Calculated properties

Formula  System  Method  Remark  Result
bare tungsten(110)  reaction C4H9S* → C4H9* + S* at a full inhibitor layer of butanethiol (bound by BuSH → C4H9S* + ½ H2; 6.1 per nm²), 1.48 nm² periodic slab model  rev-vdW-DF2//r2SCAN+rVV10  r2SCAN+rVV10 missed its lab check on layers' densities and losses  activation energy Ea 0.46 eV
bare copper(111)  reaction [C8H18O3P]* + Ru(tmm)(CO)3 → [C8H18O3P]Ru(tmm)(CO)2* + CO (Ru(tmm)(CO)3 = tricarbonyl(trimethylenemethane)ruthenium) at a full inhibitor layer of octylphosphonic acid (bound by OctPO3H2 → PC8H18O3* + ½ H2; 5.4 per nm²), less one molecule per cell,, 1.48 nm² periodic slab model  r2SCAN+rVV10  not checked against measurements; from a constrained structure, not a true saddle; its electronic state is in doubt; the reference layer relaxed to a lower form  transition-state energy relative to the separated reactants 3.45 eV; activation energy from the adsorbed state 3.82 eV
bare ruthenium(0001)  reaction [C8H17S]* + Ru(tmm)(CO)3 → [C8H17S]Ru(tmm)(CO)2* + CO (Ru(tmm)(CO)3 = tricarbonyl(trimethylenemethane)ruthenium) at a full inhibitor layer of 1-octanethiol (bound by OctSH → C8H17S* + ½ H2; 5.7 per nm²), 1.57 nm² periodic slab model  optB88-vdW//r2SCAN+rVV10  not checked against measurements; from a constrained structure, not a true saddle  transition-state energy relative to the separated reactants 3.52 eV; activation energy from the adsorbed state 3.94 eV
bare (100) face of TiN  reaction Mo(CO)6 → Mo(CO)5* + CO* at a full inhibitor layer of ethanol (bound by EtOH → C2H5O* + ½ H2; 6.7 per nm²), 1.78 nm² periodic slab model  r2SCAN+rVV10  not checked against measurements; from a constrained structure, not a true saddle; its electronic state is in doubt  activation energy from the adsorbed state 1.86 eV
amorphous HfO2 surface with an OH density of 6.7 nm⁻²  reaction O-H* + GaMe3 → O-GaMe2* + CH4 (GaMe3 = trimethylgallium) at a full inhibitor layer of butanethiol (bound by BuSH + OH* → C4H9S* + H2O; 3.3 per nm²), less one molecule per cell,, 1.19 nm² supercell, gas pressure 10 Pa  transition-state theory on r2SCAN+rVV10  not checked against measurements; one patch of a glass that a learned potential made; with estimated vibrations  Arrhenius activation energy for reaction from the adsorbed state (250 °C) 0.87 eV; log10 of the first-order pre-exponential factor for reaction of the adsorbed species in s⁻¹ at 250 °C 13.2; decadic logarithm of the rate coefficient in s⁻¹ for reaction out of the adsorbed state at 250 °C 4.8; log10 of the reverse rate constant in s⁻¹ at 250 °C 2.7; Arrhenius activation energy for product desorption into the gas phase at 250 °C 0.04 eV; log10 of the product desorption prefactor in s⁻¹ (250 °C) 12.6
β-Si3N4(0001) with 6.0 Si-H/nm² and 6.0 NH/nm²  reaction N-H* + Ru(EtCp)2 → N-Ru(EtCp)* + EtCpH (Ru(EtCp)2 = bis(ethylcyclopentadienyl)ruthenium), 1.50 nm² periodic slab model  r2SCAN+rVV10  other bonds change too  Ru-N distance of the bond formed in the reaction, in the product geometry 1.98 Å
non-crystalline RuO2 skin on Ru(0001) carrying 3.8 OH groups per nm² (native oxide of ruthenium, modelled)  reaction C2H3O2* + H2O → AcOH + OH* at a full inhibitor layer of acetic acid (bound by AcOH + OH* → C2H3O2* + H2O; 3.8 per nm²), 1.57 nm² periodic slab model  RPBE//r2SCAN+rVV10  r2SCAN+rVV10 missed its lab check on layers' densities and losses; a structure isn't fully relaxed; its electronic state is in doubt; one patch of a glass that a learned potential made; other bonds change too  reaction energy to the adsorbed products, relative to the separated reactants 0.60 eV; energy cost of desorbing the volatile by-product -0.33 eV
amorphous Al2O3 surface with an OH density of 7.2 nm⁻²  reaction Ru(PhEt)(Et-chd) → Ru(PhEt)* + Et-chd (Ru(PhEt)(Et-chd) = (1-ethyl-1,4-cyclohexadiene)(ethylbenzene)ruthenium), 1.11 nm² supercell, gas pressure 10 Pa  transition-state theory on rev-vdW-DF2//r2SCAN+rVV10  this method missed its lab check on sticking probabilities; a lower path may exist; an upper limit; from a constrained structure, not a true saddle; one patch of a glass that a learned potential made; the slab has a lower form; with estimated vibrations  log10 of the reaction probability per impingement at T = 250 °C -21.2
bare molybdenum(110)  reaction ZnEt2 → C4H9Zn* + H* (by C-H scission; ZnEt2 = diethylzinc) at a full inhibitor layer of butanethiol (bound by BuSH → C4H9S* + ½ H2; 5.9 per nm²), 1.54 nm² supercell, gas pressure 10 Pa  transition-state theory on rev-vdW-DF2//r2SCAN+rVV10  not checked against measurements; assumes that the H is carried off; from a constrained structure, not a true saddle; other bonds change too; the inhibitors move aside, over an unknown barrier; the top may be a constrained point on the way into the layer; with estimated vibrations  log10 of the net turnover frequency in s⁻¹ at 150 °C, neglecting competing reactions -23.8; log10 of the net turnover frequency in s⁻¹ at 250 °C, neglecting competing reactions -19.3; log10 of the net turnover frequency in s⁻¹ at 350 °C, neglecting competing reactions -16.2
Si(100)-(2×1) with two H per dimer, one on each dimer atom  reaction Si-H* + MoOCl4 → Si-Cl* + MoHOCl3, 1.18 nm² supercell, gas pressure 10 Pa  transition-state theory on r2SCAN+rVV10  this method missed its lab check on sticking probabilities; an electron probably moves on adsorption  Arrhenius activation energy for reaction from the adsorbed state (250 °C) 0.83 eV; log10 of the first-order pre-exponential factor for reaction of the adsorbed species in s⁻¹ at 250 °C 12.2; decadic logarithm of the rate coefficient in s⁻¹ for reaction out of the adsorbed state at 250 °C 4.2
bare TaN(100), cubic phase, distorted  HfCl4 adsorbed on a full inhibitor layer of butylphosphonic acid (bound by BuPO3H2 → PC4H10O3* + ½ H2; 5.2 per nm²), less one molecule per cell,, 1.54 nm² supercell, gas pressure 10 Pa  transition-state theory on r2SCAN+rVV10  not checked against measurements; the adsorbed precursor has a lower state, perhaps behind a barrier; the ideal slab's distortion is peculiar to this cell; the reference layer relaxed to a lower form; with estimated vibrations  log10 θ_mol,eq (fractional, non-reactive) at 250 °C -8.5
amorphous SiO2 surface with an OH density of 4.1 nm⁻²  reaction [C4H10O3P]* + Mo(PhEt)2 → [C4H10O3P]Mo(PhEt)* + PhEt (Mo(PhEt)2 = bis(ethylbenzene)molybdenum) at a full inhibitor layer of butylphosphonic acid (bound by BuPO3H2 + OH* → PC4H10O3* + H2O; 3.4 per nm²), less one molecule per cell,, 1.45 nm² supercell, gas pressure 10 Pa  transition-state theory on rev-vdW-DF2//r2SCAN+rVV10  not checked against measurements; no saddle was found; one patch of a glass that a learned potential made; the products lie above the transition state; the slab has a lower form; with estimated vibrations  log10 of the reaction probability per impingement at T = 250 °C -24.7
bare iridium(111)  HfCl4 adsorbed on a full inhibitor layer of aniline (bound by aniline → aniline*; 1.3 per nm²), less one molecule per cell,, 1.59 nm² periodic slab model  transition-state theory on r2SCAN+rVV10  not checked against measurements; a better pose may have been missed; with estimated vibrations  Arrhenius activation energy Ea,des for desorption of the intact molecule, T = 250 °C 2.41 eV; base-10 logarithm of the Arrhenius A factor for non-dissociative desorption in s⁻¹ at 250 °C 17.3; log10(k_des/s⁻¹) for molecular desorption at 150 °C -11.4; log10(k_des/s⁻¹) for molecular desorption at 250 °C -5.9; log10(k_des/s⁻¹) for molecular desorption at 350 °C -2.2
hydroxylated m-ZrO2(-111) slab carrying 4.5 bridging OH per nm²  reaction [C4H9S]* + Zr(NMe2)4 → NMe2* + [C4H9S]Zr(NMe2)3 (Zr(NMe2)4 = tetrakis(dimethylamido)zirconium) at a full inhibitor layer of butanethiol (bound by BuSH + OH* → C4H9S* + H2O; 3.0 per nm²), 1.33 nm² supercell, gas pressure 10 Pa  transition-state theory on r2SCAN+rVV10  not checked against measurements; no saddle was found; the adsorbed product is only the whole precursor, with a bridging ligand; the products lie above the transition state; with estimated vibrations  log10 of the net turnover frequency in s⁻¹ at 150 °C, neglecting competing reactions -4.8; log10 of the net turnover frequency in s⁻¹ at 250 °C, neglecting competing reactions -3.2; log10 of the net turnover frequency in s⁻¹ at 350 °C, neglecting competing reactions -2.1
bare cobalt(0001)  (1-ethyl-1,4-cyclohexadiene)(ethylbenzene)ruthenium adsorbed, 1.47 nm² periodic slab model  optB88-vdW//r2SCAN+rVV10  not checked against measurements; the adsorbed molecule has a nearly broken bond  non-dissociative adsorption energy (negative if bound) -1.86 eV